Within PBEsol on HSE06 geometries, a Sr-on-Al substitution (Sr_Al) in wurtzite AlN (charge +2, spin 3/2, about Cs symmetry, nucleus: N with 4 Al at 1.87 to 1.89 Å, 2.78 Å from the atom with the most spin) (remark: the ground state is unsure) is found to have a ¹⁴N Fermi contact hyperfine constant of 0.84 MHz, a ¹⁴N dipolar HFCC A_dip (A∥ = A_iso + 2A_dip) of 1.58 MHz, an e²Qq/h (¹⁴N) of 0.42 MHz and a net spin within the atom's Voronoi cell of 0.090 electrons.